Computed values

Within r²SCAN, Sn3Th5 (space group P63/mcm, #193) is found to have an incompressibility of 77 GPa. Within r²SCAN, the GaNa3As2 (121) surface (space group Ibam, #72) is found to have a surface formation energy of 0.35 J/m2. the Al2PdRh (11-20) surface (space group R-3m, #166) was studied in r²SCAN, where its surface formation energy equals 1.48 J/m2. MnCdSiO5 (space group C2/c, #15) was studied in HSE06, where its computed VBM–CBM gap equals 3.23 eV. Within r²SCAN+rVV10, the (100) surface of H2TeO4 (space group P21/c) is found to have a surface formation energy of 0.25 J/m2. Within r²SCAN+rVV10, the AlLiCs2As2 (101) surface (space group Pmmn, #59) is found to have an ionization potential of 3.08 eV. Within r²SCAN, Al2Re (space group Immm, #71) (spin-unpolarized) is found to have a cell volume per atom of 14.3 A^3/atom. Within r²SCAN, the ReTaO6 (101) surface (space group P21, #4) (remark: perhaps lowered by a distortion) is found to have a surface formation energy of 0.72 J/m2.